Measurements on NiSi2 (Fm-3m) find a work function of 5.03 eV. At the revPBE level, the (110) surface of NiSi2 in Fm-3m (5.8 Å film) shows a work function Φ of 4.76 eV. At the optB88-vdW level, CoNiGeSi (001) in P21/m, monoclinic (11.9 Å thin film) shows a work function Φ of 4.45 eV. According to GGA-PBE, the (100) surface of Co2GeSi in P21 (4.5 Å film) has a work function Φ of 4.53 eV. At the GGA-PBEsol level, ordered W0.25Mo0.75C (100) in Imm2, orthorhombic (7.2 Å thin film) shows a work function Φ of 4.43 eV. According to GGA-PBEsol, Vac(S)× in a sheet of HfSSe (biaxial strain ε_∥ = +2.4%, cell size 36 atoms) has a work function Φ of 4.78 eV. According to r2SCAN+rVV10, LaMnSi2 (001) in Cmcm, orthorhombic (4.0 Å thin film) has a work function Φ of 3.46 eV. According to GGA-PBE, a (001) film of RuCoSi2 (about 9 Å thick) has a work function Φ of 4.52 eV. At the GGA-PBEsol level, Cu3Au-type VPt3 (111) (13.6 Å thin film) shows a work function Φ of 5.36 eV. When NbSi2 (P6222) is measured, the work function is 4.34 eV. At the GGA-PBEsol level, hexagonal NbSi2 (0001) (8.8 Å thin film) shows a work function Φ of 4.06 eV. At the GGA-PBEsol level, NbO2 (100) in C2/m, monoclinic (12.2 Å thin film) shows a work function Φ of 2.86 eV. At the GGA-PBE level, the (100) surface of Hf4ZrC5 in C2/m (18.9 Å film) shows a work function Φ of 3.90 eV. As measured, YB12 (Fm-3m) has a work function of 4.59 eV (298 K). At the GGA-PBEsol level, YB12 (001) in Fm-3m, cubic (7.5 Å thin film) shows a work function Φ of 5.26 eV. According to GGA-PBE, ordered Sc0.5In0.5N (110) in P4/mmm, tetragonal (6.8 Å thin film) has a work function Φ of 3.86 eV. At the PW91 level, fluorite-type PtAl2 (111) (10.2 Å thin film) shows a work function Φ of 4.22 eV. According to GGA-PBE, PtCoOSe (11-20) in R3m, rhombohedral (9.2 Å thin film) has a work function Φ of 4.92 eV. At the r2SCAN meta-GGA level, a (100) thin film of TaAl3 (about 8 Å thick, with indium in place of the outermost aluminum) shows a work function Φ of 4.33 eV. According to GGA-PBEsol, Zr2CSi (010) in Pmc21, orthorhombic (10.1 Å thin film) has a work function Φ of 3.92 eV. According to vdW-DF-cx, the (11-20) surface of TiNiSi4 in R-3m (3.6 Å film) has a work function Φ of 4.15 eV. At the GGA-PBEsol level, ZrTa2C3 (10-10) in P-3m1, trigonal (11.0 Å thin film) shows a work function Φ of 4.44 eV. At the rev-vdW-DF2 level, an atomically thin sheet of NbMoSe4 shows a work function Φ of 5.66 eV. According to GGA-PBEsol, a (001) thin film of ThGe2 (about 10 Å thick, with zirconium in place of the outermost thorium) has a work function Φ of 4.18 eV. According to GGA-PBEsol, ordered Zr0.5Ti0.5N (110) in P4/mmm, tetragonal (11.1 Å thin film) has a work function Φ of 2.54 eV. At the DFT-LDA level, an atomically thin sheet of CuGaO2 in R3m, rhombohedral (number of layers: 1) (remark: doubtful) shows a work function Φ of 5.20 eV. At the GGA-PBEsol level, an atomically thin sheet of HfSnSe4 shows a work function Φ of 5.90 eV.